DFT results

Calculations on Au5Sn (R32) with r²SCAN yield a net magnetization of 0.00 Bohr magnetons per atom.